DFT results

Crystal & Symmetry & System & Method & Remark & Result \\
\hline
Sc2SbAsO6 & R3m & +1.6% biaxial strain in the (10-10) plane, other dimensions held & DFT-LDA & - & strain energy 4.511 meV atom⁻¹; average in-plane stress (tensile positive) 3.150 GPa \\
Br$_4$Li$_2$Mg & Cmmm, #65 & shear strain of +0.75% between the [100] and [001] directions & LAK & - & strain energy 0.042 meV atom⁻¹; shear component of the stress tensor 0.075 GPa \\
gahnite (Al$_2$O$_4$Zn) & - & -2% equibiaxial strain in (110) & r2SCAN+D3(BJ)-ATM & - & strain energy 10.26 meV atom⁻¹; average in-plane stress (tensile positive) -8.891 GPa \\
ordered Sn$_{0.125}$Ge$_{0.125}$Si$_{0.75}$ & P$\bar{4}$2m, #111 & +2.4% equibiaxial strain in (001) & DFT (PBEsol) & - & strain energy 10.60 meV atom⁻¹; average in-plane stress (tensile positive) 3.168 GPa \\
RbMgCl3 & Pm-3m & -0.5% biaxial strain in the (110) plane & WC & - & strain energy 0.253 meV atom⁻¹; average in-plane stress (tensile positive) -0.331 GPa \\
Al$_2$N$_4$ScY & C2/m, #12 & +1.2% equibiaxial strain in (010) & MACE-MPA-0+D3(BJ) (machine-learned potential) & - & strain energy 4.166 meV atom⁻¹; average in-plane stress (tensile positive) 5.150 GPa \\
BrF$_2$Rb & P6$_3$/mmc, #194 & -2% equibiaxial strain in (0001) & AM05 & - & strain energy 1.441 meV atom⁻¹; average in-plane stress (tensile positive) -0.423 GPa \\
PbS$_2$Sn & R$\bar{3}$m, #166 & +0.5% equibiaxial strain in (0001) & r2SCAN meta-GGA & - & strain energy 0.325 meV atom⁻¹; average in-plane stress (tensile positive) 0.454 GPa \\
At$_3$Ga$_2$ & I4$_1$/amd, #141 & +0.75% equibiaxial strain in (110) & DFT (PBEsol) & - & strain energy 0.398 meV atom⁻¹; average in-plane stress (tensile positive) 0.240 GPa \\
cubic InN & - & -1.2% [111] uniaxial strain & DFT (PBEsol) & - & strain energy 1.395 meV atom⁻¹; uniaxial normal stress (compression negative) -2.349 GPa \\
NbIr3 & Pm-3m & +3% uniaxial strain along [111], other dimensions held & PET-OMAD-S (machine-learned potential) & - & strain energy 24.07 meV atom⁻¹; uniaxial normal stress (compression negative) 16.93 GPa \\
L12 InPt$_3$ & Pm$\bar{3}$m, #221 & +3.6% [001] uniaxial strain & vdW-DF3-opt1 & doubtful & strain energy 9.975 meV atom⁻¹ \\
scheelite GeO$_4$Zr & - & +0.75% equibiaxial strain in (001) & DFT (PBEsol) & - & strain energy 1.674 meV atom⁻¹; average in-plane stress (tensile positive) 3.407 GPa \\
zinc-blende InP & - & shear strain of +5.4% between the [001] and [110] directions & r2SCAN+D3(BJ) & - & strain energy 10.80 meV atom⁻¹; shear component of the stress tensor 2.526 GPa \\
CdSnTe$_4$Zn$_2$ & I$\bar{4}$, #82 & -0.75% [001] uniaxial strain & r2SCAN meta-GGA & - & strain energy 0.099 meV atom⁻¹; uniaxial normal stress (compression negative) -0.122 GPa \\
AgBi$_3$S$_6$ & P$\bar{1}$, #2 & +0.8% [010] uniaxial strain & r2SCAN meta-GGA & - & strain energy 0.341 meV atom⁻¹; uniaxial normal stress (compression negative) 0.577 GPa \\